Calculated properties

According to r2SCAN+rVV10 shifted to the HSE06 gap, Ac2NTeF (I-4m2, no. 119) has a RI (long-wavelength limit) of 2.53, a high-frequency dielectric constant ε∞ of 6.38, a 589 nm refractive index of 2.71, a long-wavelength birefringence of 0.058, a birefringence Δn at 589 nm of 0.105 and a direct absorption edge (α = 1 μm⁻¹) of 2.76 eV.

At the r2SCAN+U level, BaSr2Y2Cu2PtO10 (Cm, no. 8) shows a 5d-projected electron count per Pt site in the occupied bands of 7.6, an occupied Pt 5d band center relative to the valence band maximum of -3.82 eV, a 2p-projected electron count per O site in the occupied bands of 5.1 and an occupied O 2p band center relative to the valence band maximum of -2.53 eV.

According to r2SCAN+rVV10, C8H18N2NiP2S2 (P21/c, no. 14) has a band gap pressure coefficient of -67.5 meV/GPa, a calculated V(dE_g/dV) of 0.66 eV, a calculated rate of change of the minimum vertical gap with the natural logarithm of volume of 0.66 eV and a bulk modulus of elasticity of 9.7 GPa.

According to r²SCAN, Ca2Fe2As2N (C2/m) has an elastic modulus c44 of 37.3 GPa, an elastic modulus c55 of 45.1 GPa, an elastic modulus c66 of 37.9 GPa, an elastic modulus c15 of -3.5 GPa, an elastic modulus c25 of 15.2 GPa and an elastic modulus c35 of -8.5 GPa.

According to r2SCAN+rVV10, Cs2IrOCl5 (Cmcm, no. 63) has an average iridium spin moment with its induced spin polarisation included of 2 Bohr magnetons.

According to r²SCAN, Sr3MgRh2O9 (P-3m1, no. 164) has a Sr 4d partial density of states at the Fermi level per eV per Sr atom of 0.034, a Rh 4d partial density of states at the Fermi level per eV per Rh atom of 0.70 and an O 2p partial density of states at the Fermi level per eV per O atom of 0.18.

According to r²SCAN, Ni3P (trinickel phosphide) (Cmcm, no. 63) has a resistivity–mean free path product along the worst axis of 19.4 ×10⁻¹⁶ Ω m².

According to r²SCAN, MnNiCuGa (F-43m, no. 216) has a compression modulus of 147 GPa.

According to r²SCAN, Y2Pd4ZnGa3 (P-4m2) has an unscreened Drude plasma frequency ħω_p of 4.78 eV, an unscreened plasma energy (minimum over polarisation directions) of 3.90 eV, a lowest volume plasmon energy Ep of 13.29 eV, a localized surface plasmon resonance quality factor −ε1/ε2 at 633 nm of 1.0, a solar-weighted absorptance of an optically thick sample of 32 % and a visible light transmittance of a 10 nm film of 43 %.

At the r²SCAN level, TiMnCoPt (Pmmm, no. 47) shows a magnetic moment of 1.03 μB/atom.

At the r²SCAN level, KZnPuO5 (C2/c, no. 15) shows a conduction-band effective mass at 6° from the c axis of 1.4 m₀, an electron effective mass me* along the b direction of 4.3 m₀ and an effective mass of electrons at an angle of 6° to the normal of the (100) plane of 5.4 m₀.

According to r2SCAN+rVV10, Y4AlAt5 (C2/m, no. 12) has an aluminum electric field gradient (Vzz) of -0.56 ×10²¹ V/m², an Al quadrupolar asymmetry parameter ηQ of 0.53, an Al quadrupolar coupling constant CQ (absolute value) of 1.97 MHz and a max. NQR freq. (Al) of 0.565 MHz.

At the r²SCAN level, Ni2SbTe (Pbcm, no. 57) shows an interband imaginary permittivity ε″ at 0.5 eV of 140, an interband imaginary permittivity ε″ at 0.75 eV of 68, an interband imaginary permittivity ε″ at 1 eV of 42, an interband imaginary permittivity ε″ at 1.25 eV of 28, an interband imaginary permittivity ε″ at 1.5 eV of 19 and an interband imaginary permittivity ε″ at 2 eV of 12.

According to r2SCAN shifted to the HSE06 gap, Gd(IO3)3 (P21/c) has a RI (long-wavelength limit) of 2.02, a high-frequency dielectric constant ε∞ of 4.06, a 589 nm refractive index of 2.07, a long-wavelength birefringence of 0.102, a birefringence Δn at 589 nm of 0.113 and a Vd of 28.

At the r2SCAN+rVV10 level, RbBeI3 (C2/m, no. 12) shows a 4p-projected electron count per Rb site in the occupied bands of 6.0, an occupied Rb 4p band center relative to the valence band maximum of -10.10 eV, a 5p-projected electron count per I site in the occupied bands of 5.3 and an occupied I 5p band center relative to the valence band maximum of -1.38 eV.

According to r²SCAN, ZrIrIn (P-62m, no. 189) has a resistivity–mean free path product along the worst axis of 47.6 ×10⁻¹⁶ Ω m² and a transport spin polarization Pt of 15 %.

At the r²SCAN level, MnFe2Co3Sn6 (P2/m, no. 10) shows a DOS(EF) of 0.40 per eV per atom.

According to r²SCAN, NbNiCuZn (F-43m, no. 216) has a 3d-projected electron count per Zn site in the occupied bands of 9.9 and a centre of gravity of the occupied Zn 3d states with respect to the Fermi energy of -7.23 eV.

At the r²SCAN level, Mn4As6S3 (R3m, no. 160) shows a normalized volume derivative of the magnetic moment, (V/M)(dM/dV) of 0.84 and a bulk modulus of elasticity of 49.6 GPa.

At the r²SCAN level, Rb2KPdF6 (I4/m) shows an E_hull of 0.0 meV/atom, a cohesive energy of the solid of 3.64 eV/atom and a crystallographic density Dx of 3.99 g/cc. As measured, Rb2KPdF6 (tetragonal, I4/mmm) has a density of 4.05 g/cm³ (298 K).

According to r²SCAN, Pb3TeO4I2 (Amm2, no. 38) has an E_hull of 0.0 meV/atom, a cohesive energy of the solid of 3.60 eV/atom, a crystallographic density Dx of 7.79 g/cc and a DFT+SOC formation energy of -1.041 eV/atom. In experiments on Pb3TeO4I2 (tetragonal), the density is 7.73 g/cm³ (powder, X-ray density).

At the r²SCAN level, FeCo3P4 (Pm, no. 6) shows a DOS(EF) of 0.34 per eV per atom.

According to HSE, CsAgBrCl (P4/nmm, no. 129) has a calculated Eg (direct) of 3.86 eV and a calculated band gap including spin-orbit coupling of 3.14 eV.

According to r²SCAN, Sc2CrSi2 (C2/m, no. 12) (remark: metallic, and in good metals electrons carry most of the heat) has a bulk-to-shear modulus ratio of 1.48, a speed of longitudinal sound waves of 7.15 km/s, a transverse acoustic velocity of 4.26 km/s, a Debye sound velocity vD of 4.72 km/s, a Debye temperature TD of 541 K and a glass limit of κ_lat of 1.3 W/(m·K).